Simulation summary

PdRh$_{2}$Nb$_{4}$Te$_{12}$ (C2/m) / r2SCAN+rVV10 / magnetic moment 0.00 μB per atom
In24CrSi11S36 (P1) / r2SCAN+rVV10 (remark: the magnetic order is undecided) / magnetic moment 0.06 μB per atom